Simulation summary

According to rev-vdW-DF2, N adsorbed on Mo(111) (adsorbate density 9.7 N nm⁻² (5/cell), lowest-energy position of the weakest-bound atom, remaining adsorbates on the surface) (remark: the layer reconstructs the surface, and other reconstructions may be lower) has a N vibrational frequency (lowest of three modes, frozen lattice) of 234 cm⁻¹, a N local vibrational mode (LVM) frequency, middle of three, host frozen of 506 cm⁻¹ and a frequency ν of the stiffest of the three localized N modes with the host held fixed of 666 cm⁻¹.
According to HSE06, a complex of titanium on the aluminum site and magnesium on the aluminum site (Ti_Al–Mg_Al) in Al1 N1 (charge -1, spin 1/2, about Cs symmetry, nucleus: N with 3 Al at 1.87 Å and 1 Ti at 2.09 Å, 2.09 Å from the atom with the most spin) has a smallest-magnitude principal value of the ¹⁴N hyperfine tensor of -0.66 MHz, a ¹⁴N A-tensor eigenvalue of intermediate magnitude of -4.14 MHz, an A(¹⁴N) principal value (largest in magnitude) of -4.36 MHz and a core-polarization correction to the ¹⁴N Fermi-contact hyperfine coupling of -0.32 MHz.
According to r2SCAN+rVV10//rev-vdW-DF2, Me-amd release from adsorbed SiCl3N(C(CH3)(NCH3))(CH3) to give adsorbed Me-amd and adsorbed SiCl3 on Ni/Si-terminated NiSi(010) (axes b < a < c) (Me-amd: N,N'-dimethylacetamidinate) (remark: the same calculation in rev-vdW-DF2 missed its lab check; the saddle is mainly another motion than the bond's breaking) has a transition-state energy referenced to the vapour-phase reactant of -0.78 eV.
At the CCSD(T)//ωB97X-D3(BJ) level, the gas-phase dissociative electron attachment e⁻ + HfCp(NH2)2 → Hf(NH2)2 + Cp⁻ (remark: not checked against measurements; the spin-orbit correction may lower a closed shell slightly too much) shows a 0 K thermochemical threshold energy of 2.39 eV.
According to LC-ωPBE-D3(BJ)/SMD//B3LYP-D4, the aqueous oxidation of the Si-H bond of Si(OH)3-H by peracetic acid with HF (cluster + 3 explicit waters, 1 mol dm⁻³ etchant as a preassociated complex, competing non-lowest path, multistep oxidation) (remark: this method missed its lab check) has a largest free energy barrier at 25 °C measured from the reactants or any preceding minimum of 118.6 kJ/mol.
According to ωB97M-V//ωB97X-D3(BJ), the gas-phase oxidative addition IrCp + HI → IrHCpI (remark: this method missed its lab check on transition metals' reaction enthalpies; strong spin-orbit coupling is left out) has a heat of reaction ΔH at 298 K of -368.2 kJ/mol, a Gibbs free energy of reaction at 100 °C and 1 bar of -305.2 kJ/mol, a Gibbs free energy of reaction at 200 °C and 1 bar of -287.9 kJ/mol, a Gibbs free energy of reaction at 300 °C and 1 bar of -270.6 kJ/mol and a Gibbs free energy of reaction at 400 °C and 1 bar of -253.4 kJ/mol.
According to r2SCAN + T-matrix and Boltzmann transport, Pb on In's site in bixbyite In2O3 in Ia-3 (C2-symmetric In site, charge +1, no free-carrier scattering) (remark: this method missed its lab check on dopants that give free carriers; the defect's scattering is probably a little low) has a κph (T = 300 K, n_def = 1 × 10¹⁷ cm⁻³) of 13.4 W m⁻¹ K⁻¹, a lattice thermal conductivity at 300 K for a defect concentration of 1 × 10¹⁸ cm⁻³ of 13.4 W m⁻¹ K⁻¹, a κL at 300 K with 1 × 10¹⁹ defects/cm³ of 13.3 W m⁻¹ K⁻¹, a phonon thermal conductivity at 300 K and a defect density of 1 × 10²⁰ cm⁻³ of 12.3 W m⁻¹ K⁻¹ and a phonon heat conductivity for 1 × 10²¹ defects per cubic centimeter at 300 K of 8.87 W m⁻¹ K⁻¹.
At the RPBE on rescaled r2SCAN geometries level, interstitial oxygen diffusion in N1 Nb1 in No. 187 (remark: not checked against measurements; a lower path may have been missed) shows a classical migration barrier in the [001] direction (no zero-point correction) of 3.02 eV and a migration energy Em along [001] including r2SCAN ZPE of 2.98 eV.